Calculated properties

When LiNbO3-type MnSnO3 (transition: Néel) is calculated with r2SCAN fit to orders, the mean-field Néel temperature T_N from energy mapping is 117 K, the Weiss constant from a fit to ordered spin states is -144 K, the magnon bandwidth W from a fit to the energies of magnetic configurations is 12 meV and the spin-wave velocity (total-energy mapping) is 4.3 km s⁻¹. As measured, MnSnO3 (corundum, R-3c) has a Curie-Weiss temperature of -190 K (powder, high-pressure phase, fit above 50 K).